Calculated properties

chalcopyrite ZnGeP2 (I-42d) by r2SCAN => electronic contribution to the dielectric constant from r2SCAN 10.52; vs experiment: electronic permittivity = 10.07 (chalcopyrite)
Cs4Au2O (I-42m) by r2SCAN => electronic contribution to the dielectric constant from r2SCAN 4.69
orthorhombic N<sub>2</sub>H<sub>8</sub>S<sub>4</sub> (P2<sub>1</sub>2<sub>1</sub>2, no. 18) by r2SCAN => electronic contribution to the dielectric constant from r2SCAN 3.13
cubic cesium hexafluorogermanate (Cs<sub>2</sub>GeF<sub>6</sub>) (Fm-3m, no. 225) by r2SCAN => electronic contribution to the dielectric constant from r2SCAN 2.02